Simulation summary

Q: What does PBEsol on HSE06 geometries give for Sc substituting for Hf next to N substituting for O in polar orthorhombic HfO2 (space group #29) (charge +3, spin 1/2, on the O site with 3 Hf at a mean 2.10 Å, about C1 symmetry, nucleus: Sc with 6 O at 1.96 to 2.27 Å and 1 N at 2.29 Å, part of the defect, 2.29 Å from the atom with the most spin) (remark: not checked against measurements; the electron may be partly the host's own)?
A: The quadrupole coupling eQVzz/h of ⁴⁵Sc is -32.4 MHz.

Task: estimate the PBEsol on HSE06 geometries result for Sc substituting for Hf next to F substituting for O in ordered Hf0.5Zr0.5O2 (space group #7) (polar orthorhombic phase, Hf and Zr in alternate (001) planes, charge +1, spin 1/2, on the O site with 2 Hf and 1 Zr at a mean 2.11 Å, about C1 symmetry, nucleus: Sc with 6 O at 2.07 to 2.25 Å and 1 F at 2.15 Å, part of the defect, 2.25 Å from the atom with the most spin) (remark: not checked against measurements; a lower, rearranged state exists).
Answer: quadrupole coupling eQVzz/h of ⁴⁵Sc 15.3 MHz